Computed values

gaseous BeF2⁺ (doublet, cation of: beryllium difluoride) was studied in ωB97X-D3(BJ), where its harmonic vibrational frequency of mode 1 of 3 (ascending order) equals 237 cm⁻¹, its harmonic vibrational frequency of mode 2 of 3 (ascending order) equals 801 cm⁻¹ and its harmonic vibrational frequency of mode 3 of 3 (ascending order) equals 1040 cm⁻¹. gaseous SnHI2⁻ (singlet, anion of: hydridodiiodotin) was studied in ωB97X-D3(BJ), where its harmonic vibrational frequency of mode 1 of 6 (ascending order) equals 49 cm⁻¹, its harmonic vibrational frequency of mode 2 of 6 (ascending order) equals 166 cm⁻¹, its harmonic vibrational frequency of mode 3 of 6 (ascending order) equals 173 cm⁻¹, its harmonic vibrational frequency of mode 4 of 6 (ascending order) equals 524 cm⁻¹, its harmonic vibrational frequency of mode 5 of 6 (ascending order) equals 547 cm⁻¹ and its harmonic vibrational frequency of mode 6 of 6 (ascending order) equals 1680 cm⁻¹. An O interstitial defect paired with a vacant Si site in beta-silicon nitride (charge +3, C1 symmetry, local vibrational mode: the only one, mostly of atoms other than the defect's O) was studied in PBEsol at r2SCAN's lattice, where its harmonic frequency equals 1229 cm⁻¹. Within r2SCAN+rVV10, the band of the C-C stretch of CH bonded to two C and Ru (mixed with the skeletal bend at Ru bonded to five C and two O; the lower in wavenumber of 2 such; one mode per cell) at the reacting site after the step O-H* + RuCp2 → O-Ru(C5H5)* + CpH on α-cristobalite SiO2(101) surface with 4.9 single silanol groups per nm² (1.6 nm² cell) (remark: such values missed their lab check in r2SCAN+rVV10; the product may have lower forms) is found to have a harmonic vibrational frequency of 1119 cm⁻¹ and a harmonic frequency of the deuterated isotopologue (D replacing H) of 1061 cm⁻¹.